Computed values

columbium, uniaxial [001] strain of -3% by DFT-HSE06 → calculated VBM–CBM gap 0.0 eV [measured: unstrained Nb (Im-3m): band gap 0 eV (a metal, no gap)]
BaCo4O8Sr [P-31m] by DFT-HSE06 (remark: not the ground state; doubtful: the run may have ended in a false, metastable or unconverged electronic or spin state) → calculated VBM–CBM gap 0.0 eV
ordered MgTe0.375Se0.625 [Cm] by DFT-HSE06 → calculated VBM–CBM gap 2.6 eV
SrSn3Ti4O12 [Amm2] by evGW0@PBEsol → calculated VBM–CBM gap 3.5 eV